[r2SCAN+D3(BJ)-ATM+SOC] ZrSnTi2Te8 (C2/m) (remark: doubtful: it includes the strain energy of another functional's geometry): ΔEf = -0.68 eV/atom
[r2SCAN meta-GGA] SrPt2B2C (I4/mmm, tetragonal): ρλ along the c-axis = 23.01 10⁻¹⁶ Ω m²
[DFT-LDA] ScAgSe2 (P-42_1m, tetragonal): ΔEf = -1.10 eV/atom
[HSE06 hybrid DFT] TaNi2Ga (Fm-3m): lowest zone-center optical phonon frequency (negative if imaginary) = 149.3 cm^-1
[GFN1-xTB (tight binding)] NaCl-type GaN, +2% axial strain in the [001] direction: strain energy Es = 2.335 meV atom⁻¹, uniaxial tensile stress (negative in compression) = 3.048 GPa
[rev-vdW-DF2] cinnabar (HgS): calculated bandgap = 1.24 eV [lab value: band gap = 2.0 eV (red form)]
[DFT (PBEsol)] Ba2Au (I4/mmm, tetragonal): cell volume per atom = 38.9 A^3/atom
[DFT (PBEsol)] CsKCa2As2 (P4mm): εs = 14.2
[EV93] MgGa2GeO6 (R3), on the lattice of MgGa2SnO6: calculated bandgap = 2.81 eV
[PBEsol+DMFT] MnNi5 (Cmmm, orthorhombic), sheared by +2.25% between the [100] and [010] axes: largest lasting magnetic moment of any d shell in the paramagnetic regime = 3.485 Bohr magnetons, largest equal-time local magnetic moment of any d shell = 3.657 Bohr magnetons
[r2SCAN+rVV10] In4GaAs3Sb2 (R3m, rhombohedral), (11-20) biaxial strain, ε = +1.5%: strain energy Es = 3.924 meV atom⁻¹, avg. in-plane stress (+ = tension) = 1.474 GPa
[HSE06+BSE] SrHfNb2O8 (P-3m1, trigonal), in the SrHfV2O8 lattice: binding energy of the lowest Q = 0 exciton = 1.080 eV, excitation energy of the lowest-lying bright excitonic state = 4.841 eV, n at 589 nm including e–h interaction = 2.024